Simulation summary

We ran GLLB-SC on Ga2Al3P5 (C2, monoclinic) and found that its calculated smallest direct gap is 3.204 eV. When Sn substituting for Hf in HfTaN2 (P-3m1) (1 in 9) is calculated with PET-OMAD-S (machine-learned potential), the substitution energy is 4.6 eV. We ran DFT (LDA) on W substituting for Ge in chalcopyrite ZnGeAs2 (I-42d) (1 in 10) and found that its net spin moment of the cell is 0.005 μB and its largest spin moment on one atom is 0.003 μB. We ran DFT-HSE06 on the point defect Si(Te) (site 5 of 5) in Ga7Te10 (R32, rhombohedral) (1 in 20) and found that its calculated widest gap near the Fermi level is 1.207 eV and its calculated gap between filled and empty levels is 1.207 eV. When Zn substituting for Mg in Ca3Mg2Ag (P4/mmm) (1 in 8) is calculated with PET-OMat-S (machine-learned potential), the substitution energy is -0.2 eV. When the point defect O(i)[0] in SrInB2O6 (R-3, rhombohedral) (40-atom cell, from the pure elements) is calculated with DFT (LDA) (remark: doubtful: it includes the strain energy of another functional's geometry), the formation energy is 0.5 eV. We ran HSE06+D3(BJ) on WSeS (C2/m, monoclinic) (remark: doubtful: it includes the strain energy of another functional's geometry) and found that its energy of mixing from WSe2 and WS2 in the P63/mmc structure is 1.748 meV/atom. We ran DFT-r2SCAN on the (100) surface of LaAg2Al2 (I4/mmm, tetragonal) (6.7 Å film) and found that its mean distance to the nearest neighbour is 2.728 Å, its distance between the film's outermost nuclei is 4.549 Å and its shortest distance between two atoms is 2.495 Å. We ran DFT (LDA) on the (110) surface of CuAl8 (I4/mmm) (11.9 Å film) (remark: doubtful: it includes the strain energy of another functional's geometry) and found that its surface energy is 1.1 J/m2. We ran DFT-HSE06 on the (001) surface of orthorhombic TlO4Cl (Pnma) (7.5 Å film) and found that its calculated smallest direct gap is 6.426 eV. We ran HLE17 on Sr3AsSb (Pmmn, orthorhombic) and found that its hole mass (harmonic mean over directions) is 1.044 m_e. We ran DFT-PBEsol on LaY3Sc4Pt8 (I4/mmm) (remark: doubtful) and found that its energy of mixing from YScPt2 and LaScPt2 in the P4/mmm structure is 6.410 meV/atom. When the point defect Si(C) in Ta2AlC MAX phase (1 in 8) is calculated with OFR2, the density of states within about 0.4 eV of the Fermi level is 0.340 states/eV per atom. We ran DFT-PBEsol on the (100) surface of CoNi2Au3Sn6 (C2/m, monoclinic) (6.3 Å film) and found that its work function is 4.6 eV. We ran DFT (LDA) on Zn3SeTe2 (P63mc) (remark: doubtful: it includes the strain energy of another functional's geometry) and found that its formation energy is -0.3 eV/atom. We ran DFT-HSE06 on the point defect Pt(Pd) (next to 2 Cu, 2 In and 8 Pd) in Pd6CuIn (P4/mmm, tetragonal) (1 in 24) and found that its density of states within about 0.4 eV of the Fermi level is 0.636 states/eV per atom.